Calculated properties

Calculations on LuScO2 in R-3m with r²SCAN yield a density of 6.60 g/cm³, an energy above competing phases of 79 meV/atom, a cohesive energy of 6.65 eV/atom and a states at Fermi level of 0.18 per eV per atom.
With r2SCAN+rVV10, we obtain for monoclinic NbW₂Se₂S₃Cl in Pm a density of 7.12 g/cm³, an energy above competing phases of 26 meV/atom and a cohesive energy of 5.38 eV/atom.
With r²SCAN, we obtain for tetragonal LiCu₅Nb₂S₈ in I-4m2 a density of 3.72 g/cm³, an energy above competing phases of 13 meV/atom and a cohesive energy of 4.39 eV/atom.
With r2SCANh, we obtain for monoclinic PbCu₁₆Cd₈Si₈Te₇S₂₄ in Cm a density of 4.92 g/cm³.
With r²SCAN, we obtain for Nb9Ga4C8 in R-3m a density of 7.38 g/cm³, an energy above competing phases of 35 meV/atom, a cohesive energy of 6.72 eV/atom and a states at Fermi level of 0.36 per eV per atom.
With r²SCAN, we obtain for tetragonal NiPdPt₂ in P4/mmm a density of 16.32 g/cm³, an energy above competing phases of -13 meV/atom, a cohesive energy of 5.15 eV/atom and a states at Fermi level of 0.70 per eV per atom.
With r²SCAN, we obtain for rhombohedral NiHf₃S₆ in R3 a density of 6.54 g/cm³, an energy above competing phases of 3 meV/atom and a cohesive energy of 5.77 eV/atom.
With r2SCAN+rVV10, we obtain for BaO3 in P-421m a density of 5.39 g/cm³, an energy above competing phases of 114 meV/atom and a cohesive energy of 4.22 eV/atom.
With r²SCAN, we obtain for monoclinic CsAg₂VSe₃S in C2 a density of 4.83 g/cm³, an energy above competing phases of 44 meV/atom and a cohesive energy of 3.43 eV/atom.
With r²SCAN, we obtain for AgAu3Sc4O8 in R-3m a density of 7.58 g/cm³, an energy above competing phases of 10 meV/atom and a cohesive energy of 5.69 eV/atom.
Calculations on triclinic Cs₈Fe₈SnSi₁₅O₄₈ in P1 with r2SCAN+U yield a density of 3.48 g/cm³ and an energy above competing phases of 23 meV/atom.
Calculations on LiSi2N3 in Cmc21 with r²SCAN yield a density of 3.00 g/cm³, an energy above competing phases of -108 meV/atom and a cohesive energy of 5.54 eV/atom.
Calculations on orthorhombic HfNBr in Pmmn with rev-vdW-DF2 yield a density of 7.10 g/cm³ and an energy above competing phases of 25 meV/atom.
Calculations on cubic Hf₂TaOs in Fm-3m with r²SCAN yield a density of 16.43 g/cm³, an energy above competing phases of 239 meV/atom, a cohesive energy of 7.38 eV/atom and a states at Fermi level of 0.66 per eV per atom.
With r2SCAN+rVV10, we obtain for LiBa2Th2ONF8 in I-4m2 a density of 7.25 g/cm³, an energy above competing phases of -23 meV/atom and a cohesive energy of 6.20 eV/atom.
With r²SCAN, we obtain for YGaTe in P-3m1 a density of 5.36 g/cm³, an energy above competing phases of 191 meV/atom, a cohesive energy of 4.09 eV/atom and a states at Fermi level of 0.20 per eV per atom.